Calculated properties

PBEsol run on Pb2SiS4 (lead thiosilicate) (P21/m) finished: mean electron mass = 0.33 electron masses
SCAN run on SrLi2GeSe4 (I-42m), under 1 GPa pressure finished: mean electron mass = 0.38 electron masses